- Ca2Al3Hf18N23 in R3m, wavelength: 800, thickness: 10: DFT (r2SCAN) color coordinate a* -6, colour coordinate b* 18, C*$_{ab}$ 19, solar absorptance of a flat surface 15 %, luminous transmittance in daylight (10 nm film) 75 %, width of the energy window where the principal components of Re ε differ in sign 0.01 eV
- Li2Cu5S5 in C2, wavelength: 633, thickness: 10: DFT-PBEsol color coordinate a* 30, colour coordinate b* -11, C*$_{ab}$ 32, solar absorptance of a flat surface 45 %, luminous transmittance in daylight (10 nm film) 93 %, width of the energy window where the principal components of Re ε differ in sign 0.00 eV
- TiSCl in Pmmn, wavelength: 633, thickness: 10: DFT (r2SCAN) color coordinate a* -1, colour coordinate b* -5, C*$_{ab}$ 5, solar absorptance of a flat surface 64 %, luminous transmittance in daylight (10 nm film) 63 %, width of the energy window where the principal components of Re ε differ in sign 1.41 eV
- TaSn$_3$Zn$_4$N$_8$ in Cm, wavelength: 633, thickness: 10: DFT (r2SCAN) color coordinate a* 0.00, colour coordinate b* -6, C*$_{ab}$ 6, solar absorptance of a flat surface 79 %, luminous transmittance in daylight (10 nm film) 86 %, width of the energy window where the principal components of Re ε differ in sign 0.16 eV
- SnKS$_2$ in P6$_3$/mmc, wavelength: 633, thickness: 10: DFT (r2SCAN) color coordinate a* -3, colour coordinate b* -8, C*$_{ab}$ 9, solar absorptance of a flat surface 71 %, luminous transmittance in daylight (10 nm film) 78 %, width of the energy window where the principal components of Re ε differ in sign 0.68 eV
- YSiS in P3m1, wavelength: 633, thickness: 10: DFT (r2SCAN) color coordinate a* 25, colour coordinate b* -16, C*$_{ab}$ 29, solar absorptance of a flat surface 44 %, luminous transmittance in daylight (10 nm film) 81 %, width of the energy window where the principal components of Re ε differ in sign 0.00 eV
- Cu15Zn8GeS24 in P3m1, wavelength: 555, thickness: 200: DFT (r2SCAN) color coordinate a* 22, colour coordinate b* -16, C*$_{ab}$ 27, solar absorptance of a flat surface 53 %, luminous transmittance in daylight (200 nm film) 18 %, width of the energy window where the principal components of Re ε differ in sign 0.00 eV
- Ag$_4$Ba$_4$Li$_2$K$_2$Po$_3$Te$_9$ in Pmm2, wavelength: 633, thickness: 10: r2SCAN+rVV10 color coordinate a* 36, colour coordinate b* -1, C*$_{ab}$ 36, solar absorptance of a flat surface 50 %, luminous transmittance in daylight (10 nm film) 87 %, width of the energy window where the principal components of Re ε differ in sign 1.74 eV
- Ta2O3F3 in R-3m, wavelength: 633, thickness: 10: DFT (r2SCAN) color coordinate a* 56, colour coordinate b* 33, C*$_{ab}$ 65, solar absorptance of a flat surface 47 %, luminous transmittance in daylight (10 nm film) 98 %, width of the energy window where the principal components of Re ε differ in sign 0.29 eV
- Y$_3$N$_2$S in P-3m1, wavelength: 555, thickness: 200: DFT-PBEsol color coordinate a* 10, colour coordinate b* -17, C*$_{ab}$ 20, solar absorptance of a flat surface 57 %, luminous transmittance in daylight (200 nm film) 13 %, width of the energy window where the principal components of Re ε differ in sign 0.45 eV
- anti-ThCr2Si2-type BiLa$_2$O$_2$, wavelength: 633, thickness: 10: DFT-PBEsol color coordinate a* -2, colour coordinate b* -17, C*$_{ab}$ 17, solar absorptance of a flat surface 54 %, luminous transmittance in daylight (10 nm film) 81 %, width of the energy window where the principal components of Re ε differ in sign 1.49 eV
- Tm26S33 in Cm, wavelength: 633, thickness: 10: DFT (r2SCAN) color coordinate a* 30, colour coordinate b* -9, C*$_{ab}$ 32, solar absorptance of a flat surface 56 %, luminous transmittance in daylight (10 nm film) 90 %, width of the energy window where the principal components of Re ε differ in sign 0.14 eV
- W$_6$O$_{15}$N in Pm, wavelength: 555, thickness: 200: DFT (r2SCAN) color coordinate a* 25, colour coordinate b* 24, C*$_{ab}$ 34, solar absorptance of a flat surface 58 %, luminous transmittance in daylight (200 nm film) 8 %, width of the energy window where the principal components of Re ε differ in sign 0.49 eV
- 3R-TaS2 in R3m, wavelength: 633, thickness: 10: DFT (r2SCAN) color coordinate a* 3, colour coordinate b* -8, C*$_{ab}$ 8, solar absorptance of a flat surface 70 %, luminous transmittance in daylight (10 nm film) 72 %, width of the energy window where the principal components of Re ε differ in sign 0.74 eV
- MoWFeBa$_3$O$_9$ in P4mm, wavelength: 555, thickness: 200: DFT (r2SCAN) color coordinate a* 8, colour coordinate b* 16, C*$_{ab}$ 18, solar absorptance of a flat surface 67 %, luminous transmittance in daylight (200 nm film) 3 %, width of the energy window where the principal components of Re ε differ in sign 0.47 eV
- Sc$_3$NaS$_4$ in R-3m, wavelength: 633, thickness: 10: DFT-PBEsol color coordinate a* 6, colour coordinate b* -15, C*$_{ab}$ 16, solar absorptance of a flat surface 53 %, luminous transmittance in daylight (10 nm film) 82 %, width of the energy window where the principal components of Re ε differ in sign 0.58 eV
- Nb$_3$La$_2$O$_9$ in Imma, wavelength: 633, thickness: 10: DFT-PBEsol color coordinate a* 29, colour coordinate b* 28, C*$_{ab}$ 41, solar absorptance of a flat surface 58 %, luminous transmittance in daylight (10 nm film) 86 %, width of the energy window where the principal components of Re ε differ in sign 0.00 eV
- Mo$_3$O$_6$F$_2$ in P2/m, wavelength: 555, thickness: 200: DFT (r2SCAN) color coordinate a* 26, colour coordinate b* -3, C*$_{ab}$ 27, solar absorptance of a flat surface 60 %, luminous transmittance in daylight (200 nm film) 23 %, width of the energy window where the principal components of Re ε differ in sign 1.28 eV
- Bi$_3$Li$_4$ in Immm, wavelength: 633, thickness: 10: DFT (r2SCAN) color coordinate a* 1, colour coordinate b* -1, C*$_{ab}$ 1, solar absorptance of a flat surface 33 %, luminous transmittance in daylight (10 nm film) 39 %, width of the energy window where the principal components of Re ε differ in sign 1.63 eV
- Be$_{12}$SiB$_6$ in Cm, wavelength: 633, thickness: 10: DFT-PBEsol color coordinate a* 35, colour coordinate b* -14, C*$_{ab}$ 38, solar absorptance of a flat surface 47 %, luminous transmittance in daylight (10 nm film) 83 %, width of the energy window where the principal components of Re ε differ in sign 0.00 eV
- CsRb8AuO in Cmcm, wavelength: 633, thickness: 10: DFT (r2SCAN) color coordinate a* 2, colour coordinate b* 44, C*$_{ab}$ 44, solar absorptance of a flat surface 48 %, luminous transmittance in daylight (10 nm film) 90 %, width of the energy window where the principal components of Re ε differ in sign 0.00 eV
- Mo$_2$C$_8$O$_2$NCl$_4$ in Amm2, wavelength: 633, thickness: 10: DFT-PBEsol color coordinate a* 17, colour coordinate b* 12, C*$_{ab}$ 21, solar absorptance of a flat surface 62 %, luminous transmittance in daylight (10 nm film) 94 %, width of the energy window where the principal components of Re ε differ in sign 1.96 eV
- Ti$_3$MgN$_4$ in Pm-3m, wavelength: 633, thickness: 10: DFT-PBEsol color coordinate a* -4, colour coordinate b* -14, C*$_{ab}$ 15, solar absorptance of a flat surface 49 %, luminous transmittance in daylight (10 nm film) 59 %, width of the energy window where the principal components of Re ε differ in sign 0.00 eV
- ZrSc$_2$NaO$_2$N$_2$ in R-3m, wavelength: 633, thickness: 10: DFT-PBEsol color coordinate a* -3, colour coordinate b* 23, C*$_{ab}$ 24, solar absorptance of a flat surface 58 %, luminous transmittance in daylight (10 nm film) 60 %, width of the energy window where the principal components of Re ε differ in sign 1.20 eV
- YTa2O6 in Pmc21, wavelength: 633, thickness: 10: DFT (r2SCAN) color coordinate a* 13, colour coordinate b* -13, C*$_{ab}$ 19, solar absorptance of a flat surface 73 %, luminous transmittance in daylight (10 nm film) 94 %, width of the energy window where the principal components of Re ε differ in sign 0.05 eV
- Na3W2O7 in Cmc21, wavelength: 633, thickness: 10: DFT-PBEsol color coordinate a* -2, colour coordinate b* -14, C*$_{ab}$ 14, solar absorptance of a flat surface 67 %, luminous transmittance in daylight (10 nm film) 96 %, width of the energy window where the principal components of Re ε differ in sign 0.73 eV
- Th$_4$Ca$_2$P$_5$ in P-3m1, wavelength: 555, thickness: 200: DFT-PBEsol color coordinate a* -3, colour coordinate b* -4, C*$_{ab}$ 5, solar absorptance of a flat surface 56 %, luminous transmittance in daylight (200 nm film) 0.00 %, width of the energy window where the principal components of Re ε differ in sign 0.00 eV
- Ti$_7$O$_8$N$_3$ in C2/m, wavelength: 555, thickness: 200: DFT-PBEsol color coordinate a* -2, colour coordinate b* -12, C*$_{ab}$ 12, solar absorptance of a flat surface 64 %, luminous transmittance in daylight (200 nm film) 8 %, width of the energy window where the principal components of Re ε differ in sign 0.42 eV
- Cs7B12H12 in Pm-3, wavelength: 555, thickness: 200: DFT (r2SCAN) color coordinate a* 6, colour coordinate b* 1, C*$_{ab}$ 6, solar absorptance of a flat surface 71 %, luminous transmittance in daylight (200 nm film) 19 %, width of the energy window where the principal components of Re ε differ in sign 0.00 eV
- Sn$_7$AgPd$_6$Mg$_6$Li$_7$ in R3, wavelength: 633, thickness: 10: r2SCAN+rVV10 color coordinate a* 44, colour coordinate b* -22, C*$_{ab}$ 50, solar absorptance of a flat surface 33 %, luminous transmittance in daylight (10 nm film) 77 %, width of the energy window where the principal components of Re ε differ in sign 0.00 eV
- V$_2$CaSrO$_6$ in Pmn2$_1$, wavelength: 633, thickness: 10: DFT (r2SCAN) color coordinate a* -1, colour coordinate b* -17, C*$_{ab}$ 17, solar absorptance of a flat surface 67 %, luminous transmittance in daylight (10 nm film) 92 %, width of the energy window where the principal components of Re ε differ in sign 0.00 eV
- W$_3$Nb$_{12}$La$_2$O$_{37}$ in C2/m, wavelength: 633, thickness: 10: DFT-PBEsol color coordinate a* 23, colour coordinate b* 21, C*$_{ab}$ 32, solar absorptance of a flat surface 59 %, luminous transmittance in daylight (10 nm film) 84 %, width of the energy window where the principal components of Re ε differ in sign 0.00 eV